Simulation summary

| Crystal | Space group | Case | Method | Remark | Surface energy [J/m²] |
|---|---|---|---|---|---|
| Th2Al | I4/mcm | (101) surface, 9.0 Å film | r²SCAN+SOC | doubtful: it includes the strain energy of another functional's geometry | 1.32 |